First-principles data

## Ru2W3O12 (Cmm2), (010) surface
r2SCAN results
adsorption energy of the undissociated CO$_2$ molecule with the r²SCAN meta-GGA: -0.64 eV

## WOsSi (F-43m), (331) surface
r2SCAN results
surface energy: 2.89 J/m²